Q: What does DFT (r2SCAN) give for the (110) face of Ruddlesden-Popper Sr2MoO4?
A: The surface energy per unit area is 1.1 J/m².

Q: What does DFT (r2SCAN) give for the (103) surface of C11b NbSi2 [I4/mmm]?
A: The surface energy per unit area is 1.8 J/m².

Q: What does DFT (r2SCAN) give for the (103) surface of Pd2AgAl [P4/mmm]?
A: The surface energy per unit area is 1.4 J/m².

Task: estimate the DFT (r2SCAN) result for the (20-3) face of YRh16Pt7 [Cm, monoclinic].
Answer: surface energy per unit area 2.2 J/m²

Q: What does r²SCAN+rVV10 give for the (110) face of NaSr2AlP3 [C2/m, monoclinic] (remark: may be polar)?
A: The surface energy per unit area is 0.9 J/m².

Q: What does r²SCAN+rVV10 give for the (0001) face of Sn3Se4 [R-3m, rhombohedral]?
A: The surface energy per unit area is 0.2 J/m².

Task: estimate the DFT (r2SCAN) result for the (11-1) face of Sc3AgN [C2/c, monoclinic].
Answer: surface energy per unit area 1.4 J/m²

Task: estimate the DFT (r2SCAN) result for the (10-13) face of Ni4Si5 [P63/mmc, hexagonal] (spin-restricted).
Answer: surface energy per unit area 1.6 J/m²

Task: estimate the DFT (r2SCAN) result for the (001) face of MgNb2Ru3 [P4/mmm, tetragonal].
Answer: surface energy per unit area 1.8 J/m²

Q: What does RPBE give for the (331) surface of Co2MnGe [Fm-3m]?
A: The surface energy per unit area is 1.9 J/m².

Task: estimate the DFT (r2SCAN) result for the (211) surface of Sc3AlO [Pm-3m].
Answer: surface energy per unit area 1.6 J/m²

Task: estimate the DFT (r2SCAN) result for the (31-1) face of Bi2O2(SO4) [C2/c, monoclinic].
Answer: surface energy per unit area 0.5 J/m²

Q: What does r²SCAN+rVV10 give for the (023) face of Na5BaI7 [Cmcm, orthorhombic]?
A: The surface energy per unit area is 0.3 J/m².

Task: estimate the DFT (r2SCAN) result for the (110) surface of MgRh2In [Fm-3m].
Answer: surface energy per unit area 1.7 J/m²

Task: estimate the DFT (r2SCAN) result for the (100) face of Ba8Sr8ZrTi15O48 [I4mm, tetragonal] (remark: perhaps lowered by a distortion).
Answer: surface energy per unit area 1.9 J/m²

Task: estimate the DFT (r2SCAN) result for the (100) face of Mg4Ir2B3 [C2/m, monoclinic].
Answer: surface energy per unit area 1.3 J/m²